Simulation summary

trigonal Nb₃Co₈Pt [No. 156] (under an applied pressure of 12 GPa) was studied in MGGAC, where its net magnetization equals 1.10 μB/atom.